* NMe3 adsorbed on bare C54-TiSi2(001), not dissociated, surface concentration 0.64E14 cm-2: rev-vdW-DF2 (remark: not checked against measurements; the thin slab distorts; the surface is metastable, as it has a lower form) electronic adsorption energy ΔE_ads, exothermic negative -1.23 eV
* PhSH adsorbed on Mo(110), with half a layer of O in threefold hollows (2×1), coverage 0.89 per nm², intact: rev-vdW-DF2 (remark: not checked against measurements) electronic adsorption energy ΔE_ads, exothermic negative -1.23 eV
* SiH₂F₂/RuSi(110) (CsCl-type, Ru/Si-terminated): rev-vdW-DF2 (remark: this method missed its lab check; some starts fell apart, so it may be short-lived) adsorbate binding energy (negative = attractive) -1.60 eV, ΔE_f (vs. HF(g), SiH₄(g), H₂(g)) -4.08 eV
* CHF₃ on an isolated monolayer of WSe₂, not dissociated, surface concentration 0.66E14 cm-2: rev-vdW-DF2//r²SCAN+rVV10 (remark: not checked against measurements) electronic adsorption energy ΔE_ads, exothermic negative -0.15 eV
* Al(acac)(CH3)2 adsorbed on Ru(0001), acac: acetylacetonate: rev-vdW-DF2 (remark: this method missed its lab check; a pose with a barely broken bond is lower; some starts fell apart, so it may be short-lived) adsorbate binding energy (negative = attractive) -2.26 eV, E_f (vs. Al(s), CH₄(g), H₂O(g), H₂(g)) 2.42 eV
* AlHMe2 adsorbed on α-cristobalite SiO2(101) with 2.4 OSiMe3 and 2.4 OH per nm², not dissociated, surface concentration 0.61E14 cm-2: HSE06-D3//r²SCAN+rVV10 (remark: not checked against measurements; distant slab atoms move, so it may depend on the cell's size; one of several forms of this termination; counts from the monomer, though the vapour can be largely dimers) electronic adsorption energy ΔE_ads, exothermic negative -1.17 eV
* atomic N adsorbed on Si(111), with one CH3 on each top Si atom, surface concentration 0.87E14 cm-2: HSE06-D3//r²SCAN+rVV10 (remark: not checked against measurements; a bond of the surface opens) electronic adsorption energy ΔE_ads, exothermic negative -3.72 eV, adsorption energy relative to ½ N₂ 1.19 eV
* 1,3-dimethylimidazol-2-ylidene adsorbed on W(110), with half a layer of O in threefold hollows (2×1), not dissociated, surface concentration 0.88E14 cm-2: vdW-DF2 (remark: not checked against measurements) electronic adsorption energy ΔE_ads, exothermic negative -1.30 eV
* Si-terminated PtSi(011) slab (axes b < a < c) carrying adsorbed SiH₄: rev-vdW-DF2 (remark: this method missed its lab check) adsorbate binding energy (negative = attractive) -0.22 eV
* SiH(NMe2)3 adsorbed on hydroxylated wurtzite ZnO(10-10), with 3.0 terminal OH, 3.0 bridging OH and 3.0 H2O per nm², not dissociated, surface concentration 0.75E14 cm-2: r²SCAN+rVV10 (remark: not checked against measurements) electronic adsorption energy ΔE_ads, exothermic negative -0.86 eV
* MoCl₅ on hydroxyl-covered monoclinic HfO₂ (-111) with μ1-OH, bridging OH and H₂O densities of 2.3, 2.3 and 2.3 nm⁻², respectively, not dissociated, surface concentration 0.76E14 cm-2: rev-vdW-DF2//r²SCAN+rVV10 (remark: not checked against measurements; partly dissociated, with a bond stretched by over 18%; a bond of the surface opens) electronic adsorption energy ΔE_ads, exothermic negative -2.64 eV
* NF₃ on clean Si₀.₅Ge₀.₅(100)-p(2×2) with buckled dimers, not dissociated, surface concentration 0.82E14 cm-2: r²SCAN+rVV10 (remark: this method missed its lab check; one random arrangement of the alloy; at best metastable, as a reacted form is lower in r2SCAN+rVV10) electronic adsorption energy ΔE_ads, exothermic negative -0.29 eV
* O adatom on clean Ag(111), surface concentration 0.87E14 cm-2: RPBE (remark: the same calculation in r2SCAN+rVV10 missed its lab check) electronic adsorption energy ΔE_ads, exothermic negative -3.14 eV, adsorption energy relative to ½ O₂ -0.24 eV
* F₂ on 4H-SiC(0001) terminated by one H atom per surface Si atom, not dissociated, surface concentration 1.02E14 cm-2: RPBE-D3//r²SCAN+rVV10 (remark: not checked against measurements; at best metastable, as a reacted form is lower in r2SCAN+rVV10) electronic adsorption energy ΔE_ads, exothermic negative -0.06 eV
* AlCl3 adsorbed on TiN(111), with a full layer of O in the places of the next N, coverage 1.08 per nm², intact: rev-vdW-DF2 (remark: not checked against measurements; an idealized termination; counts from the monomer, though the vapour can be largely dimers; a bond of the surface opens) electronic adsorption energy ΔE_ads, exothermic negative -1.33 eV
* Co(0001) with adsorbed HCl and no other surface species or termination layer, not dissociated, surface concentration 1.19E14 cm-2: vdW-DF2 (remark: the same calculation in r2SCAN+rVV10 missed its lab check; at best metastable, as a reacted form is lower in r2SCAN+rVV10) electronic adsorption energy ΔE_ads, exothermic negative -0.17 eV